{"formula": "monoclinic BiLuCl6", "sg": "C2, #5", "xc": "DFT (r2SCAN)", "bulk modulus [GPa]": 9}
{"formula": "SiC", "sg": "P-3m1", "xc": "DFT (r2SCAN)", "bulk modulus [GPa]": 221, "experiment": "SiC (phase not stated): bulk modulus = 210 GPa (polycrystal, 298 K)"}
{"formula": "Ba2Ru3O9", "sg": "I23", "xc": "DFT (r2SCAN)", "bulk modulus [GPa]": 93}
{"formula": "hexagonal Ni3BaGe2", "sg": "P6_3/mmc, #194", "xc": "DFT (r2SCAN)", "bulk modulus [GPa]": 94}
{"formula": "PdAuH", "sg": "R3m", "xc": "DFT (r2SCAN)", "bulk modulus [GPa]": 153}
{"formula": "rhombohedral In6Se3S4", "sg": "R3, #146", "xc": "DFT (r2SCAN)", "bulk modulus [GPa]": 56}
{"formula": "Mg2VO3", "sg": "Immm", "xc": "r²SCAN+U", "bulk modulus [GPa]": 173}
{"formula": "trigonal Mg7Sc2N", "sg": "P-3m1, #164", "xc": "DFT (r2SCAN)", "bulk modulus [GPa]": 52}
{"formula": "cubic Al3Ti", "xc": "DFT (r2SCAN)", "bulk modulus [GPa]": 116, "experiment": "Al3Ti (tI8, I4/mmm): bulk modulus = 105.6 GPa (polycrystal, average of single-crystal constants)"}
{"formula": "Be3SiAs2Te2", "sg": "Pmma", "xc": "r²SCAN+rVV10", "bulk modulus [GPa]": 72}
{"formula": "Mg4P6ON12", "sg": "I-43m", "xc": "DFT (r2SCAN)", "bulk modulus [GPa]": 155}
{"formula": "(NO)(PF6)", "sg": "P-1", "xc": "r²SCAN+rVV10", "bulk modulus [GPa]": 25}
{"formula": "orthorhombic BiLuTeO6", "sg": "P2_12_12_1, #19", "xc": "DFT (r2SCAN)", "bulk modulus [GPa]": 135}
{"formula": "CdInPS", "sg": "Pmm2", "xc": "DFT (r2SCAN)", "bulk modulus [GPa]": 62}
{"formula": "tetragonal Sn5SrBa4O15", "sg": "P4/mmm, #123", "xc": "r²SCAN+rVV10", "bulk modulus [GPa]": 165}
{"formula": "monoclinic VCuO2", "sg": "C2/m, #12", "xc": "r²SCAN+U", "bulk modulus [GPa]": 157}
{"formula": "tetragonal Al2HgGeAs4", "sg": "I-42m, #121", "xc": "r²SCAN+rVV10", "bulk modulus [GPa]": 72}
{"formula": "cubic NF3", "sg": "P2_13, #198", "xc": "r²SCAN+rVV10", "bulk modulus [GPa]": 8}
{"formula": "cubic Nd4Sr12O15", "sg": "Im-3m, #229", "xc": "DFT (r2SCAN)", "bulk modulus [GPa]": 98}
{"formula": "trigonal Al2Li15N2", "sg": "P3m1, #156", "xc": "DFT (r2SCAN)", "bulk modulus [GPa]": 24}
{"formula": "orthorhombic Fe3Se", "sg": "Pmmn, #59", "xc": "DFT (r2SCAN)", "bulk modulus [GPa]": 43}
{"formula": "orthorhombic RhCuTe", "sg": "Pnma, #62", "xc": "r²SCAN+rVV10", "bulk modulus [GPa]": 119}
{"formula": "tetragonal SnBeAg2S4", "sg": "I-4, #82", "xc": "DFT (r2SCAN)", "bulk modulus [GPa]": 66}
{"formula": "TaMo3", "sg": "P4/nmm", "xc": "DFT (r2SCAN)", "bulk modulus [GPa]": 258}